Calculated properties

We ran r2SCAN on PmNdO2Se (P3m1) and found that its electron density of states mass is 0.99 m_e, its effective density of conduction states at 300 K is 2.5e+19 per cm³, its distance to the next conduction band is 2.02 eV, its hole mass is 0.87 m_e, its hole density of states mass is 2.0 m_e and its effective density of valence states at 300 K is 6.9e+19 per cm³.

When the calcium copper oxide CaCu2O4 (Pmna) is calculated with HSE06, the computed least direct gap is 2.63 eV and the computed band gap with spin-orbit coupling is 2.49 eV.

We ran r2SCAN on the Sc-Hf-Rh-Pt compound ScHfRhPt (F-43m) and found that its nearest neighbours (Hf–Rh) is 2.83 Å, its nearest neighbours (Sc–Pt) is 2.83 Å and its nearest neighbours (Sc–Rh) is 2.83 Å.

We ran r2SCAN on the Sr-La-Zn compound Sr3LaZn4 (P4/mmm) and found that its net moment is 0.04 μB per atom.

We ran HSE06 on TiI2Cl (Amm2) and found that its computed band gap is 2.23 eV.

When the Sc-Cr-Ru compound Sc2CrRu3 (P6_3/mmc) is calculated with r2SCAN, the nearest neighbours (Ru–Ru) is 2.53 Å, the nearest neighbours (Cr–Ru) is 2.56 Å and the nearest neighbours (Sc–Ru) is 2.96 Å.

We ran r²SCAN+rVV10 shifted to the HSE06 gap on SnHg2S2Br2 (P2_1/c) and found that its onset of direct absorption at 1 per μm is 2.95 eV, its computed onset above band gap is 0.26 eV, its onset of direct absorption at 10 per μm is 3.20 eV, its direct absorption at 589 nm is 0.00 per μm and its efficiency of an ideal solar cell 0.5 μm thick by direct absorption is 5.0 %.

We ran r2SCAN on the Ti-Cu-Zn-In compound TiCuZnIn (Pmmm) and found that its elastic constant (C44) is 68.2 GPa, its elastic constant (C55) is 73.1 GPa and its elastic constant (C66) is 76.0 GPa.

We ran r²SCAN+rVV10 on ordered K0.5Na0.5Cl (R-3m) and found that its nearest neighbours (Na–Cl) is 2.84 Å and its nearest neighbours (K–Cl) is 3.07 Å.

We ran r2SCAN on the Hf-Zr-Rh compound Hf2Zr3Rh2 (C2/m) and found that its interband ε2 (3 eV) is 12 and its interband ε2 (5 eV) is 11.

We ran r²SCAN+rVV10 on HgCs2SeBr6 (I4/mmm) and found that its energy above hull is 41 meV/atom, its cohesive energy is 2.44 eV/atom, its density is 4.77 g/cm³ and its formation energy with spin-orbit coupling is -1.051 eV/atom.

We ran r2SCAN on the lanthanum palladium scandium selenide LaPdScSe3 (P2_1/m) and found that its elastic constant (C46) is -1.4 GPa.

We ran r²SCAN+rVV10 on SnNb4Se8 (C2/m) and found that its mean Bader basin volume (Sn) is 23.7 Å³, its mean Bader basin volume (Nb) is 14.3 Å³ and its mean Bader basin volume (Se) is 26.4 Å³.

When Ba2CuRuO6 (I4/mmm) is calculated with r2SCAN, the volume is 13.1 Å³ per atom.

When Sr2LaZn6 (P6/mmm) is calculated with r2SCAN, the unscreened plasma energy of free electrons is 4.32 eV, the least unscreened plasma energy over polarisations is 4.04 eV, the lowest plasmon is 11.09 eV, the plasmonic quality −ε1/ε2 at 633 nm is 1.3, the sunlight absorbed by an opaque piece is 29 % and the daylight through a 10 nm film is 46 %.

We ran r2SCAN on the rubidium neptunium iridium oxide Rb2Np3IrO12 (R-3m) and found that its sizes of spin moments (with spin-orbit coupling, Np) is 0.93 μB, its sizes of spin moments (with spin-orbit coupling, Ir) is 0.36 μB and its net spin moment (with spin-orbit coupling) is 0.16 μB per formula unit.